RuCoPdNi [#47], (001) plane strained biaxially by +3%, remaining dimensions unchanged
functional: PET-OMat-S (machine-learned potential)
E(ε) − E(0): 27.82 meV atom⁻¹
mean biaxial stress (tension positive): 10.74 GPa

ferberite (FeWO4) [P2/c]
functional: PBEsol
net magnetic moment μ: 0.67 μB per atom